First-principles data

Compound  Space group  System  Functional  Remark  Result
ordered Ga0.75Al0.25P  P-1  neutral Ga vacancy defect (site 3 of 3), 32-atom host supercell  hybrid DFT (HSE06)  doubtful: a missing or small moment may come from starting with too little spin, or none  theoretical gap between filled and empty levels 0.000 eV; net spin moment of the cell 0.000 μB; largest spin moment on one atom 0.000 μB
CaAl2Te4 (100)  P4/nbm  thickness t = 4.0 Å  HSE03  doubtful: it includes the strain energy of another functional's geometry  surface energy 0.16 J/m2
Lu2Te3 (010)  Fddd  thickness t = 11.9 Å  WC  -  theoretical smallest direct gap 0.794 eV
In4GaAs5  I-4  (100) surface, 14.2 Å film  DFT (LDA)  -  electron affinity 3.98 eV